| Compound | Case | Functional | Remark | Dispersion (1 s.d.) of indium 3d core-level shifts among the 4 such sites occupied by indium [eV] |
|---|---|---|---|---|
| underdense amorphous InGaZnO4 of density 5.24 g/cm³ | nearest metal to an H on metal at an O vacancy holding one H (charge +1) | HSE06 ΔSCF on r²SCAN geometries | not checked against measurements; a learned potential made the glass; some sites include a lasting rearrangement of the glass | 0.21 |